DFT results

Within r2SCAN+rVV10, RbFeZnAs2 (No. 131) is found to have a net moment of 0.00 μB/atom. Within PBE0, SrThF6 (No. 187) is found to have a net moment of 0.00 μB/atom. sulvanite-type Cu3NbTe4 was studied in PBE, where its volume equals 27.1 Å³/atom. Within r²SCAN, EuCd(CO3)2 (No. 148) is found to have an energy of formation of -1.92 eV/atom. Sr2ZnBi2 (No. 72) was studied in PBE, where its energy of formation equals -0.70 eV/atom. Within HSEsol, CaBe2P2 (P-3m1) is found to have a volume of 15.7 Å³/atom. Th2Rh9B6 (No. 191) was studied in r²SCAN, where its energy of formation equals -0.72 eV/atom. Within r²SCAN, RbTlF2 (Fd-3m) is found to have a density of 6.20 g/cm³, an energy above competing phases of 29 meV/atom and a cohesive energy of 3.49 eV/atom. CaRhF7 (No. 4) was studied in r²SCAN, where its largest atomic moment equals 0.94 μB, its magnetisation equals 0.00 T and its lead of parallel spins over the best other order equals -3 meV per magnetic atom. Within r²SCAN, LaMgAg2 (No. 166) is found to have a net moment of 0.00 μB/atom. Within a test of r2SCAN+rVV10's magnetic order (no splitting calculated), thortveitite-type manganese pyrophosphate (No. 12) is found to have a mean altermagnetic splitting in HSE06 of 0.000 eV. SrTh2O4(O2) (P63/mmc) was studied in r²SCAN, where its energy above competing phases equals 101 meV/atom. Ag2SnTe2 (No. 13) was studied in r2SCAN+rVV10, where its density equals 7.20 g/cm³, its energy above competing phases equals 31 meV/atom and its cohesive energy equals 3.10 eV/atom. Within r2SCAN+rVV10, K2NaTlP2 (No. 72) is found to have a net moment of 0.00 μB/atom. AgLu2CuTe4 (No. 160) was studied in HSE06, where its volume equals 30.0 Å³/atom. NaAu5In6 (No. 191) was studied in r²SCAN, where its energy of formation equals -0.20 eV/atom. MoCr4GaSi2 (No. 140) was studied in r²SCAN, where its energy of formation equals -0.12 eV/atom. BeCoO2 (No. 33) was studied in r2SCAN+U, where its largest atomic moment equals 2.46 μB, its magnetisation equals 0.00 T and its lead of parallel spins over the best other order equals -45 meV per magnetic atom. InAlSnCl6 (No. 33) was studied in HSEsol, where its net moment equals 0.00 μB/atom. K2BaBr6 (No. 123) (no spin) was studied in r²SCAN, where its energy of formation equals -1.62 eV/atom. Within HSE06, RbLa2AsS2 (No. 164) is found to have a calculated least direct gap of 2.00 eV. Within r²SCAN, Na3GaH6 (No. 9) is found to have a volume of 14.0 Å³/atom. Within r2SCAN+U, Cs4Rb3Ni2F11 (No. 139) is found to have an energy of formation of -2.76 eV/atom. TlCaBr3 (Cmcm) was studied in an optimally tuned hybrid (PBE-based), where its tuned share of exact exchange at short range equals 46.0 % and its spread of the Wannier function that it's tuned on equals 2.47 Å².